Simulation summary

Formula & Symmetry & System & Method & Remark & Result \\
\hline
adsorbed Ni monomer on compressively strained Pt(111) (3%, biaxial) & - & - & r²SCAN+rVV10 & - & nearest Pt neighbor distance at the minimum-energy binding site 2.43 Å; perpendicular height over the clean surface's highest atom, in the most favorable site 1.91 Å; Bader charge at the most stable site 0.55 e; unsigned Hirshfeld spin moment of the adatom in its ground-state adsorption site 1.31 μB; E(hcp) − E(fcc) 0.025 eV \\
pristine Ir(111) & - & band of the C-H stretch of CH3 bonded to O (the 2nd highest in wavenumber of 3 such; one mode per cell) at the reacting site before the step OMe* + H* → MeOH (earlier: MeOH dissociates at a bond to H), 1.0 nm² cell & r²SCAN+rVV10 & not checked against measurements & IR intensity per cell with the field normal to the surface 0.1 km/mol \\
amorphous mixed oxide of indium, gallium and zinc in the atomic proportions 10:1:1 & - & O atom (bonded to 4 In; 3.77 Å from the defect) (the higher in coupling of 2 such) at an O vacancy with one H 3.3 Å away (charge -1; as H on metal; the missing O was bonded to 2 Ga and 1 Zn; the metals nearest to the vacant site are Ga at 1.6 Å, In at 2.0 Å, Ga at 2.2 Å, Zn at 3.3 Å and In at 3.7 Å) & r2SCAN meta-GGA & such values missed their lab check; a learned potential made the glass; it may ionize in a larger cell; metals trap two of the electrons, and in HSE06 such forms are almost never as stable as charge +1; includes a lasting rearrangement of the glass & oxygen-17 quadrupolar coupling C_Q 2.19 MHz; electric field gradient asymmetry parameter 0.20 \\
Si₂Zr & Cmcm, #63 & migration of the boron interstitial, at rest B takes a site of Si and pushes that atom out, at the highest saddle for diffusion within the (010) plane, B next to 2 Si and 1 Zr, host Si displaced off the lattice sites & r2SCAN meta-GGA & rough, from a coarse k-mesh & V_rel 11.6 Å³ \\
MgO & - & osmium substituting for magnesium (Os(Mg)), net spin 0 μB at charge 0 and 1 μB at charge -1 & HSE06 + one-dimensional multiphonon theory & from an extrapolated curve; such values missed their lab check badly, and real capture can be far faster & σ_n(T = 300 K) for direct multiphonon capture of an electron at a defect of charge 0 5.9e-21 cm²; σ_n(T = 150 K) for direct multiphonon capture of an electron at a defect of charge 0 4.8e-24 cm²; σ_n(T = 450 K) for direct multiphonon capture of an electron at a defect of charge 0 2.9e-19 cm²; direct multiphonon electron capture coefficient at room temperature for the defect in charge state 0 1.2e-13 cm³/s; local Arrhenius activation energy of the electron-capture cross-section σ_n at about 300 K, trap charge 0 before capture 0.27 eV \\
HfO₄Zr & P2₁, #4 & interstitial cobalt (Coᵢ), an ordered alloy & HSE06 hybrid DFT & this charge state isn't settled & d_min(Co–O), q = +5 1.80 Å; d_min(Co–O), q = +4 1.82 Å; d_min(Co–O), q = +3 1.84 Å; d_min(Co–O), q = +2 1.90 Å; d_min(Co–O), q = +1 1.94 Å; d_min(Co–O), q = 0 1.93 Å \\
reaction MoCp2Cl2* → MoCp2Cl* + Cl* on Mo(110) precovered with 11.4 H per nm² & - & 1.75 nm² cell & rev-vdW-DF2 & this method missed its lab check on clean surfaces' barriers; an adsorbed state may be short-lived & reaction barrier measured from the adsorbed reactant 0.03 eV \\
tetragonal (P42/nmc) HfO2 with Sr on 6.25% of the cation sites and Nb on 12.5% of the cation sites & - & stress-free, one quasi-random Hf26Nb4Sr2O64 cell & GGA-PBEsol & the same calculation in r2SCAN+rVV10 missed its lab check; the tetragonal cell is distorted, and is tetragonal only on average; linear only in small fields; functionals disagree widely & mean static relative permittivity at constant strain 35.4; lowest eigenvalue of the clamped static dielectric tensor 20.1; middle principal static relative permittivity at fixed strain 37.1; maximum principal value of the clamped static dielectric tensor (constant strain) 48.9 \\
a-HfO₂ surface at a coverage of 6.7 OH/nm² & - & band of the bend of OH bonded to two Hf (the 2nd highest in wavenumber of 5 such; one mode per cell) at the reacting site before the step O-HfCl3* + H2O → O-HfCl2(OH)* + HCl (earlier: HfCl4 binds at O-H and loses Cl as HCl), 1.2 nm² cell & rev-vdW-DF2 & such values missed their lab check in r2SCAN+rVV10; one small patch, and a learned potential made the glass & harmonic normal-mode frequency 905 cm-1 \\
coherent epitaxial Si₀.₅Ge₀.₅ film on Si(001) & - & Ge atom (bonded to 1 Si at 2.41 Å and 2 Ge at 2.46 to 2.53 Å; 2.0 Å from the defect's centre; 2.0 Å into the Si0.5Ge0.5 from the interface) at a Si vacancy (charge -1; spin moment 1 μB; 0.7 Å into the Si0.5Ge0.5 from the interface) in a stack & PBEsol ΔSCF on HSE06 geometries & atoms' shifts narrowly missed their lab check; one small model of the interface & Ge 2p binding-energy shift excluding final-state screening, vs. the same atom with no defect -0.51 eV; core-hole screening contribution to the Ge 2p shift with respect to the same atom in the absence of the defect -0.20 eV \\
a single Co adatom on two layers of pseudomorphic Ir on Ru(0001) & - & - & r²SCAN+rVV10 & the added element's arrangement is assumed & nearest Ir neighbor distance at the minimum-energy binding site 2.42 Å; perpendicular height over the clean surface's highest atom, in the most favorable site 1.84 Å; Bader charge at the most stable site 0.51 e; unsigned Hirshfeld spin moment of the adatom in its ground-state adsorption site 2.27 μB; E(hcp) − E(fcc) -0.056 eV \\
Si₂Ti & Fddd, #70 & free-standing (010) nanofilm (thickness 0.62 nm), with a the shortest axis and c the longest, 9 atomic layers, both faces Si-terminated and cut 0.72 Å above the next Ti layer, with 4.9 O atoms/nm² adsorbed in an ordered layer on the top face, 300 K, current along [10-1] & PBEsol on rescaled r²SCAN geometries & not checked against measurements; very sensitive to the Fermi level & ballistic Landauer conductance per unit width at μ − E_F = -0.2 eV 1.55 G₀/nm; ballistic Landauer conductance per unit width at μ − E_F = -0.1 eV 1.24 G₀/nm; ballistic Landauer conductance per unit width at μ − E_F = +0.1 eV 2.65 G₀/nm; ballistic Landauer conductance per unit width at μ − E_F = +0.2 eV 2.98 G₀/nm \\